r²SCAN predicts that the V_Mg–Sc_Mg pair in rock-salt magnesia (in the q = -1 charge state) (remark: such values missed their lab check, which had only other elements) has an initial-state Mg 2p core-level binding-energy shift relative to the perfect crystal, averaged over 4 atoms 3.8 Å from the defect center of -0.52 eV, an initial-state Mg 2p BE shift vs. pristine bulk (one atom, 4.3 Å from defect center) of -0.53 eV, an initial-state Mg 2p core-level binding-energy shift relative to the perfect crystal, averaged over 2 atoms 4.5 Å from the defect center of -0.63 eV and an initial-state Mg 2p core-level binding-energy shift relative to the perfect crystal, averaged over 2 atoms 5.3 Å from the defect center of -0.65 eV.